Task: estimate the r2SCAN meta-GGA result for ordered Zn0.25Hg0.75S0.25Te0.75 (space group Pmm2, orthorhombic).
Answer: volume 31.0 Å^3/atom

Q: What does MACE-MPA-0 (machine-learned potential) give for TaTiW5 (space group Fmm2, orthorhombic)?
A: The G_Hill is 105.5 GPa, the Young's modulus E in the Hill approximation is 281.0 GPa, the VRH Poisson's ratio is 0.332, the longitudinal sound speed in the polycrystalline material is 5.028 km/s, the aggregate shear-wave velocity VS is 2.521 km/s and the elastic-constant Debye temperature TD is 331.3 K.

Q: What does DFT (PBEsol) give for ReV (space group R-3m, rhombohedral)?
A: The E_form is 0.05 eV/atom.

Task: estimate the HSE06 hybrid DFT result for As2O8PbTi (space group C2/m, monoclinic) ((010) plane strained biaxially by +1.5%).
Answer: calculated minimum direct band gap 4.259 eV, hole conductivity effective mass (directional harmonic mean) 1.274 m_0, ΔE vs. the undeformed cell 1.468 meV per atom and average in-plane stress (tensile positive) 1.421 GPa

Task: estimate the HSE06 hybrid DFT result for Fe2Pt5Zn (space group I4/mmm, tetragonal) (magnetic moments reversed on every other (100) plane) (remark: doubtful: it includes the strain energy of another functional's geometry).
Answer: relative energy vs. the run started from ferromagnetic order 22.76 meV per Fe atom

Q: What does HSE06 hybrid DFT give for Zr5WZn2 (space group I4/mmm) (on the lattice of Ti5WZn2)?
A: The electronic DOS in a window of about ±0.2 eV centered on the Fermi energy is 0.723 states/eV per atom.

Task: estimate the TPSS result for calcite-type InBO3 (space group R-3c).
Answer: hole conductivity effective mass (directional harmonic mean) 1.563 m_0

Q: What does r2SCAN meta-GGA give for CNTi2 (space group C2/m, monoclinic) (under uniaxial strain of +1.5% in the [100] direction)?
A: The volume is 9.9 Å^3/atom.

Task: estimate the DFT (PBEsol) result for O3ZnZr (space group Pnma, orthorhombic).
Answer: D_calc 5.990 g/cm3, average nearest-neighbor distance 2.018 Å, cell parameter a 5.387 Å, b-axis lattice constant 7.904 Å, lattice constant c 5.328 Å and Zn-site bond length averaged over the 8 nearest neighbours 2.426 Å

Q: What does r²SCAN+rVV10 give for CsCl-type AlIr ((111) plane strained biaxially by +0.75%) (remark: doubtful)?
A: The electronic DOS in a window of about ±0.2 eV centered on the Fermi energy is 0.261 states/eV per atom and the avg. Fermi velocity vF is 4.551 10⁵ m/s.

Task: estimate the r2SCAN meta-GGA result for BCuSSe (space group P-4, tetragonal).
Answer: hole conductivity effective mass (directional harmonic mean) 0.618 m_0

Q: What does SG4 give for SnTa2W3 (space group Cmmm, orthorhombic)?
A: The calculated band-gap energy is 0.00 eV.